Computed values

Calculations on HgSiN2 [Pna21] (at 2.5 GPa) with PET-MAD-S 1.6 (machine-learned potential) yield an enthalpy relative to the I-42d phase of -1.82 meV/atom.